Relaxed structures from a DFT study of these cases:
- C on O's site with added H near the interface of amorphous HfO2 on amorphous InGaZnO4
- C on O's site near the interface of amorphous HfO2 on amorphous InGaZnO4

They can include metastable forms and reference structures, such as a clean host or a free molecule. Learned potentials proposed many of the starting structures, and made any amorphous part.

A periodic cell (CGa20Hf40In20O159Zn20, charge +1, net moment 1 μB), relaxed in HSE06:
260
Lattice="11 0 0 0 11 0 0 0 26.3517" pbc="T T T"
O 7.805 0.983 0.042
O 6.051 8.348 0.173
Ga 1.166 5.14 0.256
O 10.331 7.557 0.318
O 4.345 5.71 0.445
O 5.234 10.98 0.398
O 3.42 8.209 0.705
C 0.229 6.752 0.85
Zn 5.234 1.916 1.003
In 9.632 2.386 0.964
O 7.693 9.684 1.608
O 0.718 9.932 1.64
Zn 6.981 7.528 1.73
In 9.725 9.22 1.716
In 1.779 0.858 1.837
O 7.123 5.466 1.801
In 4.788 9.516 1.832
O 0.595 2.527 1.984
Zn 7.36 0.563 2.076
O 3.599 2.009 2.124
O 1.871 5.158 2.111
In 3.601 6.513 2.261
O 6.566 2.375 2.352
O 8.771 7.407 2.574
O 9.169 1.05 2.726
O 9.207 3.777 2.674
Ga 0.66 6.584 2.715
Zn 2.912 3.623 2.839
Zn 6.046 4.13 2.768
O 5.301 7.71 2.844
O 3.132 10.351 2.782
Ga 8.711 5.54 2.886
O 1.977 7.725 3.198
O 5.828 10.793 3.358
O 4.447 4.8 3.473
Ga 1.558 9.503 3.58
Zn 4.162 0.854 3.67
In 0.153 3.698 3.692
Zn 8.134 2.44 3.836
O 10.477 5.802 3.898
O 10.364 9.269 3.855
O 1.189 0.433 4.024
In 10.161 0.356 4.54
O 2.005 3.792 4.597
O 7.768 5.902 4.561
In 9.144 7.723 4.683
In 5.729 7.157 4.804
Ga 6.791 10.333 4.834
O 3.633 6.729 4.996
O 7.238 8.595 5.029
O 6.799 3.18 5.079
O 10.229 2.566 5.17
O 8.165 0.543 5.264
O 3.73 1.582 5.388
O 2.043 9.347 5.45
In 3.587 4.722 5.529
Ga 7.268 4.726 5.915
In 1.992 0.532 6.061
Zn 5.42 2.058 6.069
Ga 2.975 7.939 6.16
O 5.944 0.02 6.329
O 5.678 5.592 6.277
O 10.944 10.712 6.469
O 9.908 7.52 6.579
O 4.74 8.403 6.711
Zn 0.418 8.781 6.832
Ga 10.658 3 6.905
Ga 7.741 0.916 7.085
O 0.076 4.708 7.444
O 8.326 4.858 7.422
O 1.815 7.379 7.446
Ga 4.85 10.079 7.475
O 1.006 1.867 7.596
O 3.316 4.47 7.566
Ga 9.775 6.033 7.61
O 9.199 2.134 7.744
O 6.471 2.177 7.715
Zn 5.551 6.904 7.743
O 3.111 10.643 7.697
Zn 1.751 5.548 8.112
O 8.452 10.562 8.106
In 10.392 0.362 8.421
O 7.171 7.258 8.713
O 0.579 9.508 8.844
In 7.819 3.395 8.929
O 5.726 10.353 9.041
Zn 2.035 2.21 9.159
Ga 4.219 4.486 9.264
O 4.509 6.382 9.275
In 7.55 9.165 9.284
Ga 2.363 9.956 9.265
O 10.237 6.619 9.354
Zn 5.516 1.346 9.451
O 3.94 2.646 9.551
O 6.118 4.444 10.008
O 3.627 8.855 9.998
O 2.386 5.367 10.126
Ga 10.883 8.287 10.063
O 2.163 0.429 10.289
O 7.186 1.92 10.303
O 10.102 0.887 10.389
Ga 3.147 7.099 10.546
In 6.328 6.565 10.557
O 9.27 8.989 10.61
O 8.968 3.935 10.651
Ga 9.602 5.658 10.806
O 1.374 2.716 10.955
O 1.378 7.885 11.071
O 6.48 8.754 11.109
Ga 4.902 9.812 11.081
O 5.038 0.634 11.295
In 8.355 0.664 11.389
Zn 0.647 0.605 11.553
In 3.395 1.817 11.57
Ga 1.702 4.373 11.642
O 8.164 6.415 11.639
Zn 6.816 3.368 11.693
O 10.981 5.17 11.922
O 4.55 6.709 11.879
O 3.497 3.89 12.155
In 9.857 3.249 12.514
In 8.585 8.442 12.548
O 0.3 9.966 12.598
O 4.209 9.387 12.759
O 7.946 2.173 12.918
Ga 4.475 5.193 12.886
Ga 1.046 8.33 12.948
O 8.163 10.515 13.052
O 10.78 1.571 13.209
O 6.212 4.535 13.173
O 2.667 1.031 13.346
O 2.001 6.704 13.446
O 10.388 7.478 13.351
Zn 5.52 8.232 13.432
O 1.175 3.922 13.605
Zn 7.772 5.821 13.739
O 7.23 7.651 13.849
O 9.387 4.617 14.04
Zn 10.255 10.735 13.969
Hf 0.233 5.735 14.133
Zn 3.282 10.317 14.124
Hf 1.431 2.12 14.464
Hf 7.463 1.016 14.656
O 4.263 5.511 14.71
O 1.859 8.867 14.734
O 5.687 2.292 15.078
Hf 3.003 7.145 15.239
O 4.734 8.209 15.288
Hf 5.7 4.269 15.395
O 8.99 10.942 15.452
O 0.673 0.344 15.56
O 6.096 10.863 15.687
O 8.458 2.404 15.777
O 2.878 2.624 15.845
O 7.355 5.261 15.752
O 1.652 5.686 15.828
O 10.215 6.05 15.93
O 0.123 2.828 15.96
O 3.371 10.733 16.052
Hf 9.207 4.309 16.238
Hf 4.521 1.29 16.489
Hf 10.033 1.202 16.643
Hf 5.866 9.073 16.7
Hf 1.365 9.752 16.688
O 7.581 8.178 16.896
O 2.46 7.882 17.104
O 10.845 8.313 17.155
O 5.378 4.283 17.322
Hf 0.617 6.446 17.439
Hf 1.755 3.371 17.465
O 10.876 4.373 17.684
O 5.147 7.425 17.873
O 10.46 10.643 17.903
O 5.838 1.467 18.009
O 8.32 4.668 18.032
Hf 6.786 6.142 18.137
Hf 9.072 8.844 18.129
O 3.481 2.307 18.244
O 9.387 2.067 18.378
O 2.257 10.265 18.364
O 2.109 5.169 18.536
O 5.15 9.926 18.485
O 1.064 1.959 18.624
O 7.994 10.486 18.613
Hf 3.642 8.501 18.956
Hf 5.236 3.207 19.098
O 8.125 7.265 19.165
O 10.582 6.164 19.333
Hf 9.803 3.922 19.374
Hf 2.576 0.891 19.644
O 1.746 7.761 19.572
Hf 6.32 0.263 19.731
Hf 9.649 0.5 19.702
O 5.871 5.288 19.669
O 10.005 8.935 20.049
O 6.873 2.473 20.101
O 4.562 1.297 20.347
Hf 1.367 5.788 20.338
O 4.304 7.604 20.645
O 3.029 9.934 20.569
O 0.478 0.192 20.669
O 4.194 3.83 20.746
O 0.476 4.041 20.693
O 8.714 4.925 20.741
O 9.625 2.304 20.877
Hf 9.233 6.993 20.94
Hf 0.974 9.11 20.857
O 8.12 0.131 20.993
O 2.291 2.026 21.353
O 5.896 10.037 21.445
Hf 4.682 5.684 21.497
Hf 7.534 3.521 21.681
O 0.26 7.167 21.654
O 7.668 8.023 21.795
Hf 0.409 2.306 21.876
O 2.582 5.937 21.928
O 6.533 5.214 22.234
Hf 4.158 9.256 22.249
Hf 4.146 2.333 22.291
O 2.121 8.739 22.518
Hf 7.684 9.939 22.547
O 6.191 2.374 22.839
O 3.99 0.238 22.861
O 9.053 6.302 22.941
O 5.119 7.488 23.15
O 9.748 9.302 23.062
O 4.208 4.303 23.152
O 8.58 3.296 23.372
Hf 1.611 7.006 23.372
O 0.695 0.985 23.469
O 0.374 3.507 23.518
Hf 7.096 6.736 23.468
O 8.624 0.519 23.789
O 3.286 2.183 24.295
O 7.557 8.617 24.319
O 6.231 0.07 24.39
O 0.064 6.25 24.413
Hf 10.381 10.781 24.407
Hf 9.702 4.607 24.47
Hf 7.342 2.014 24.624
O 3.876 9.279 24.593
O 2.952 6.38 24.677
Hf 9.697 7.834 24.656
O 0.614 8.911 24.722
Hf 4.146 0.266 24.864
O 5.873 5.763 24.914
Hf 1.238 2.365 25.022
Hf 4.196 4.299 25.124
O 8.451 6.176 25.221
Hf 4.55 7.384 25.411
O 5.571 2.85 25.651
O 8.353 3.499 25.826
O 9.304 9.634 25.84
O 10.76 1.213 25.884
O 2.369 3.901 25.918
Hf 7.216 10.012 25.909
O 10.869 3.861 25.998
O 2.38 0.372 26.081
Zn 7.156 5.023 26.285
In 1.825 9.259 26.332

A periodic cell (CGa20Hf40In20O159Zn20), relaxed in HSE06:
260
Lattice="11 0 0 0 11 0 0 0 26.3517" pbc="T T T"
O 7.858 1.046 0.051
In 1.748 9.308 0.053
O 6.039 8.419 0.188
O 5.243 0.058 0.42
Ga 1.041 4.992 0.409
O 4.361 5.768 0.415
O 10.47 7.594 0.394
O 3.397 8.266 0.627
Zn 5.29 2.022 1.031
In 9.648 2.334 0.979
C 10.752 6.362 1.039
O 7.202 5.478 1.584
O 7.711 9.778 1.608
Zn 6.913 7.48 1.713
O 0.677 10.023 1.676
In 9.707 9.177 1.76
In 4.779 9.552 1.82
In 1.799 0.913 1.878
Ga 9.085 5.611 1.87
O 0.626 2.585 1.992
O 3.644 2.023 2.144
Zn 7.353 0.624 2.165
O 1.934 5.136 2.162
In 3.623 6.514 2.237
O 6.631 2.469 2.365
O 8.687 7.404 2.531
O 9.286 3.871 2.58
O 9.176 1.105 2.778
Ga 0.68 6.554 2.765
O 5.269 7.734 2.821
O 3.117 10.373 2.777
Zn 3.033 3.641 2.909
Zn 6.285 4.288 2.863
O 1.976 7.783 2.993
O 5.838 10.796 3.38
O 4.566 4.844 3.479
Ga 1.508 9.508 3.557
Zn 4.177 0.842 3.682
In 0.171 3.774 3.729
Zn 8.252 2.58 3.85
O 10.372 9.184 3.863
O 1.16 0.441 4.042
O 10.675 5.859 4.128
In 10.131 0.284 4.54
O 2.06 3.75 4.624
O 7.536 5.87 4.591
In 9.105 7.419 4.602
In 5.726 7.071 4.773
Ga 6.807 10.253 4.842
O 3.6 6.728 4.966
O 7.231 8.52 5.003
O 10.188 2.599 5.149
O 6.853 3.109 5.136
O 8.176 0.454 5.298
O 3.733 1.527 5.41
O 2.009 9.315 5.412
In 3.584 4.732 5.582
Zn 5.439 2.008 6.042
Ga 7.184 4.703 5.952
In 1.971 0.509 6.053
Ga 2.944 7.928 6.15
O 5.948 10.966 6.335
O 5.548 5.479 6.373
O 10.931 10.685 6.475
O 9.813 7.492 6.572
O 4.695 8.372 6.735
Zn 0.336 8.736 6.768
Ga 10.615 2.991 6.895
Ga 7.723 0.876 7.082
O 1.761 7.369 7.421
O 0.011 4.686 7.487
O 8.264 4.845 7.453
Ga 4.826 10.054 7.471
O 0.971 1.857 7.585
O 3.214 4.444 7.617
Ga 9.715 6.021 7.615
O 6.443 2.125 7.734
O 9.172 2.11 7.739
Zn 5.508 6.882 7.747
O 3.083 10.615 7.687
Zn 1.681 5.553 8.12
O 8.43 10.561 8.161
In 10.38 0.348 8.42
O 7.131 7.235 8.721
O 0.546 9.491 8.844
In 7.791 3.365 8.926
Zn 2.015 2.219 9.136
O 5.687 10.319 9.054
Ga 4.172 4.478 9.27
O 4.475 6.369 9.298
In 7.521 9.139 9.286
Ga 2.328 9.938 9.253
Zn 5.498 1.325 9.442
O 10.202 6.612 9.363
O 3.918 2.631 9.554
O 6.085 4.426 10.024
O 3.586 8.841 10.005
Ga 10.853 8.278 10.062
O 2.349 5.368 10.156
O 2.141 0.422 10.27
O 7.163 1.905 10.315
O 10.089 0.891 10.39
In 6.301 6.54 10.561
Ga 3.117 7.09 10.564
O 9.243 8.983 10.623
O 8.933 3.924 10.66
Ga 9.576 5.644 10.809
O 1.36 2.708 10.952
O 1.343 7.877 11.078
O 6.454 8.733 11.12
Ga 4.878 9.8 11.064
O 5.019 0.62 11.293
In 8.341 0.645 11.378
Zn 0.636 0.612 11.545
In 3.377 1.805 11.552
Zn 6.798 3.36 11.69
Ga 1.683 4.361 11.654
O 8.141 6.404 11.651
O 10.952 5.155 11.931
O 4.533 6.701 11.901
O 3.487 3.875 12.159
In 9.83 3.242 12.517
In 8.562 8.434 12.554
O 0.295 9.975 12.598
O 4.185 9.379 12.75
O 7.932 2.163 12.919
Ga 4.463 5.175 12.893
Ga 1.03 8.335 12.947
O 8.153 10.511 13.054
O 10.775 1.579 13.217
O 6.204 4.526 13.183
O 2.659 1.033 13.341
O 1.987 6.709 13.444
O 10.374 7.481 13.359
Zn 5.499 8.214 13.408
O 1.179 3.93 13.61
Zn 7.76 5.817 13.743
O 7.212 7.647 13.862
O 9.378 4.614 14.049
Zn 10.248 10.739 13.963
Hf 0.223 5.738 14.134
Zn 3.277 10.32 14.117
Hf 1.432 2.124 14.463
Hf 7.46 1.016 14.655
O 4.255 5.507 14.717
O 1.851 8.872 14.733
O 5.686 2.293 15.089
Hf 3 7.153 15.232
O 4.734 8.21 15.281
Hf 5.697 4.271 15.404
O 8.988 10.94 15.449
O 0.677 0.349 15.556
O 6.096 10.864 15.687
O 8.459 2.403 15.773
O 2.88 2.622 15.848
O 7.354 5.26 15.761
O 1.652 5.694 15.824
O 10.215 6.051 15.934
O 0.123 2.83 15.962
O 3.371 10.737 16.043
Hf 9.213 4.306 16.242
Hf 4.527 1.287 16.499
Hf 10.035 1.202 16.634
Hf 5.881 9.065 16.689
Hf 1.373 9.762 16.69
O 7.6 8.182 16.898
O 2.469 7.89 17.098
O 10.854 8.316 17.156
O 5.377 4.283 17.329
Hf 0.626 6.45 17.441
Hf 1.767 3.374 17.469
O 10.892 4.379 17.682
O 5.165 7.427 17.863
O 10.485 10.649 17.894
O 5.854 1.473 18.012
O 8.335 4.669 18.034
Hf 6.807 6.146 18.141
Hf 9.088 8.847 18.138
O 3.493 2.307 18.246
O 9.4 2.071 18.366
O 2.276 10.282 18.358
O 2.126 5.174 18.53
O 5.176 9.931 18.474
O 1.074 1.978 18.644
O 8.019 10.496 18.612
Hf 3.662 8.513 18.948
Hf 5.249 3.213 19.108
O 8.148 7.268 19.169
O 10.606 6.174 19.333
Hf 9.83 3.92 19.374
O 1.764 7.773 19.564
Hf 6.348 0.276 19.735
Hf 9.686 0.508 19.698
Hf 2.592 0.899 19.66
O 5.901 5.294 19.673
O 6.894 2.48 20.105
O 10.028 8.944 20.053
O 4.584 1.311 20.348
Hf 1.398 5.801 20.34
O 4.32 7.613 20.618
O 3.053 9.948 20.563
O 0.515 0.189 20.66
O 4.215 3.85 20.749
O 0.497 4.062 20.694
O 8.737 4.928 20.727
O 9.67 2.304 20.857
Hf 9.266 6.983 20.949
Hf 0.999 9.117 20.856
O 8.159 0.139 20.988
O 2.312 2.044 21.363
Hf 4.701 5.719 21.511
O 5.933 10.054 21.454
Hf 7.54 3.552 21.679
O 0.282 7.17 21.656
O 7.706 8.023 21.789
Hf 0.432 2.334 21.888
O 2.598 5.967 21.93
O 6.555 5.236 22.236
Hf 4.167 2.361 22.306
Hf 4.187 9.287 22.254
O 2.142 8.755 22.514
Hf 7.744 9.928 22.541
O 6.208 2.414 22.847
O 4.01 0.281 22.862
O 9.076 6.272 22.941
O 4.207 4.33 23.145
O 5.141 7.5 23.088
O 9.764 9.274 23.085
O 8.632 3.292 23.331
Hf 1.614 7.031 23.387
O 0.706 0.988 23.465
O 0.42 3.522 23.515
Hf 7.133 6.767 23.47
O 8.642 0.511 23.792
O 3.34 2.222 24.333
O 7.533 8.659 24.325
Hf 10.406 10.762 24.406
O 6.237 0.176 24.45
Hf 9.716 4.607 24.477
O 0.095 6.253 24.463
O 3.964 9.31 24.516
Hf 7.382 2.033 24.609
O 2.99 6.401 24.647
O 0.655 8.927 24.721
Hf 9.724 7.818 24.762
Hf 4.161 0.284 24.881
O 5.858 5.835 24.858
Hf 1.253 2.332 25.037
Hf 4.13 4.373 25.119
O 8.472 6.202 25.24
Hf 4.571 7.449 25.377
O 5.633 3.045 25.703
O 8.378 3.524 25.771
O 10.8 1.141 25.903
O 2.333 3.925 25.939
O 9.325 9.629 25.853
Hf 7.243 10.072 25.943
O 10.862 3.71 25.96
O 2.394 0.395 26.079
Zn 6.957 4.845 26.158

A periodic cell (CGa20Hf40In20O159Zn20), relaxed in HSE06:
260
Lattice="11 0 0 0 11 0 0 0 26.3517" pbc="T T T"
O 7.928 1.093 0.077
O 6.078 8.369 0.1
In 1.862 9.311 0.142
O 4.415 5.677 0.408
O 5.213 0.066 0.474
Ga 0.889 4.407 0.715
O 3.476 8.212 0.671
C 10.529 5.824 0.83
Zn 5.203 2.019 1.042
In 9.627 2.111 0.953
O 0.141 7.229 1.143
O 7.576 9.786 1.535
Zn 6.979 7.484 1.625
O 7.203 5.43 1.694
O 0.713 10.014 1.743
In 4.866 9.539 1.816
In 1.822 0.944 1.868
O 0.708 2.758 1.935
In 9.618 9.508 1.914
Zn 7.265 0.614 2.061
Ga 9.057 5.522 2.109
O 3.6 2.079 2.203
O 1.981 5.253 2.161
In 3.703 6.528 2.176
O 6.587 2.401 2.422
O 8.751 7.495 2.431
O 9.285 0.764 2.647
O 9.214 3.637 2.647
Ga 0.805 6.599 2.789
O 5.347 7.722 2.801
O 3.157 10.392 2.753
Zn 3.006 3.693 2.982
Zn 6.264 4.228 2.965
O 2.052 7.816 3.117
O 5.816 10.812 3.406
O 4.548 4.849 3.525
Ga 1.59 9.567 3.559
Zn 4.18 0.862 3.692
In 0.101 3.759 3.764
O 10.487 5.858 3.805
Zn 8.146 2.445 3.886
O 10.344 9.241 3.949
O 1.185 0.524 4.021
In 10.168 0.317 4.603
O 1.976 3.906 4.645
O 7.599 5.963 4.587
In 9.083 7.551 4.559
In 5.761 7.149 4.772
Ga 6.809 10.347 4.848
O 3.652 6.8 4.986
O 7.254 8.622 5.013
O 6.774 3.24 5.083
O 8.151 0.64 5.225
O 10.206 2.569 5.185
O 3.721 1.619 5.396
O 2.059 9.411 5.419
In 3.603 4.809 5.581
Ga 7.215 4.79 5.943
In 1.997 0.569 6.07
Zn 5.412 2.109 6.059
Ga 2.985 8.007 6.147
O 5.965 0.061 6.337
O 5.593 5.575 6.36
O 9.881 7.49 6.5
O 10.958 10.717 6.49
O 4.733 8.456 6.73
Zn 0.361 8.766 6.776
Ga 10.631 3.019 6.928
Ga 7.721 0.951 7.084
O 0.047 4.731 7.435
O 8.306 4.874 7.428
O 1.791 7.41 7.389
Ga 4.856 10.127 7.478
O 0.986 1.885 7.593
O 3.25 4.476 7.593
Ga 9.743 6.061 7.597
O 6.455 2.215 7.711
Zn 5.529 6.954 7.745
O 3.112 10.679 7.7
O 9.181 2.145 7.753
Zn 1.713 5.592 8.109
O 8.445 10.572 8.069
In 10.38 0.369 8.431
O 7.163 7.272 8.703
O 0.571 9.519 8.835
In 7.789 3.429 8.931
O 5.733 10.39 9.041
Zn 2.026 2.245 9.144
Ga 4.187 4.517 9.265
O 4.486 6.417 9.271
O 10.233 6.645 9.336
In 7.54 9.181 9.266
Ga 2.352 9.976 9.259
Zn 5.493 1.371 9.447
O 3.926 2.665 9.549
O 6.089 4.466 10.003
O 3.616 8.888 10.01
O 2.374 5.388 10.116
Ga 10.876 8.309 10.063
O 2.139 0.453 10.273
O 7.164 1.941 10.29
O 10.074 0.897 10.39
O 8.989 3.947 10.61
In 6.308 6.583 10.554
Ga 3.137 7.122 10.55
O 9.255 9.003 10.594
Ga 9.601 5.671 10.787
O 1.347 2.737 10.932
O 1.373 7.895 11.061
O 6.467 8.761 11.085
Ga 4.899 9.824 11.103
O 5.021 0.65 11.294
In 8.317 0.665 11.374
Zn 0.633 0.617 11.545
In 3.372 1.829 11.56
Ga 1.688 4.388 11.627
O 8.155 6.42 11.614
Zn 6.758 3.348 11.694
O 10.982 5.193 11.898
O 4.529 6.725 11.872
O 3.478 3.904 12.139
In 9.845 3.234 12.469
In 8.57 8.443 12.535
O 0.278 9.954 12.554
O 4.227 9.409 12.788
O 7.924 2.167 12.891
Ga 4.442 5.214 12.884
Ga 1.041 8.33 12.946
O 8.07 10.501 13.011
O 6.165 4.521 13.143
O 10.775 1.57 13.187
O 2.64 1.022 13.317
O 10.378 7.483 13.33
O 2.001 6.709 13.432
Zn 5.524 8.266 13.498
O 1.168 3.919 13.583
Zn 7.739 5.794 13.698
O 7.225 7.635 13.831
O 9.383 4.609 13.974
Zn 10.287 10.725 13.952
Hf 0.223 5.731 14.103
Zn 3.266 10.329 14.144
Hf 1.434 2.126 14.459
Hf 7.424 0.972 14.625
O 4.247 5.523 14.708
O 1.84 8.865 14.729
O 5.657 2.26 15.082
Hf 2.982 7.156 15.251
O 4.714 8.217 15.328
Hf 5.658 4.241 15.393
O 8.97 10.891 15.378
O 0.671 0.319 15.503
O 7.337 5.196 15.644
O 8.444 2.361 15.705
O 6.095 10.837 15.726
O 2.881 2.62 15.843
O 1.641 5.681 15.797
O 0.109 2.789 15.932
O 10.196 6.02 15.884
O 3.352 10.745 16.053
Hf 9.18 4.278 16.167
Hf 4.53 1.264 16.535
Hf 10.006 1.159 16.563
Hf 1.317 9.746 16.712
Hf 5.845 9.045 16.778
O 7.517 8.046 16.939
O 2.398 7.87 17.122
O 10.802 8.27 17.118
O 5.395 4.286 17.329
Hf 0.586 6.417 17.405
Hf 1.765 3.353 17.473
O 10.878 4.345 17.633
O 10.495 10.613 17.802
O 8.303 4.625 17.923
O 5.096 7.424 17.91
O 5.866 1.479 18.049
Hf 6.752 6.12 18.143
Hf 9.048 8.763 18.138
O 9.33 1.962 18.291
O 3.48 2.281 18.256
O 2.262 10.279 18.351
O 2.094 5.16 18.521
O 5.111 9.938 18.515
O 7.964 10.405 18.557
O 1.035 2.003 18.672
Hf 3.551 8.521 19.008
Hf 5.241 3.217 19.149
O 8.125 7.199 19.207
Hf 9.824 3.745 19.271
O 10.583 6.17 19.282
Hf 9.692 0.398 19.646
Hf 2.566 0.855 19.687
O 5.816 5.312 19.673
O 1.68 7.796 19.683
Hf 6.33 0.26 19.755
O 9.99 9.043 19.959
O 6.847 2.526 20.201
Hf 1.36 5.784 20.328
O 4.568 1.279 20.375
O 8.605 4.755 20.452
O 0.542 0.184 20.622
O 3.014 9.939 20.613
O 9.719 2.192 20.744
O 0.397 4.059 20.707
O 4.271 7.615 20.652
O 4.165 3.828 20.765
O 8.126 0.167 20.928
Hf 9.252 6.636 20.889
Hf 0.802 9.132 21.031
O 2.28 2.012 21.392
O 6.008 9.923 21.449
Hf 4.659 5.715 21.538
O 0.157 7.046 21.692
Hf 7.574 3.577 21.771
Hf 0.388 2.259 21.872
O 2.546 5.918 21.931
O 7.968 7.826 21.87
O 6.476 5.22 22.236
Hf 4.201 9.242 22.244
Hf 4.143 2.346 22.308
Hf 7.941 9.777 22.405
O 2.09 8.692 22.593
O 10.099 9.555 22.618
O 8.876 5.508 22.762
O 4.053 0.239 22.851
O 6.183 2.466 22.905
O 5.08 7.411 23.084
O 4.135 4.289 23.181
O 8.763 2.844 23.256
Hf 1.578 6.942 23.385
O 0.592 0.848 23.468
O 0.433 3.418 23.519
Hf 7.213 6.718 23.506
O 8.528 0.104 24.05
O 7.258 8.775 24.112
O 3.262 2.143 24.302
Hf 9.674 4.429 24.335
O 0.031 6.092 24.357
Hf 10.418 10.456 24.41
O 3.953 9.284 24.54
O 6.137 0.33 24.587
Hf 7.342 2.011 24.588
O 2.95 6.335 24.697
O 5.878 5.83 24.848
Hf 4.148 0.269 24.871
O 0.655 8.683 24.937
Hf 1.186 2.119 25.003
Hf 3.984 4.328 25.146
O 8.484 6.38 25.104
Hf 4.597 7.408 25.299
O 8.145 3.695 25.515
Hf 10.124 7.3 25.673
O 5.52 3.057 25.773
Hf 7.267 10.032 25.794
O 10.674 3.343 25.912
O 10.859 0.812 25.959
O 2.237 3.711 26.01
O 9.325 9.275 25.987
O 2.415 0.375 26.133
Zn 6.747 4.811 26.27
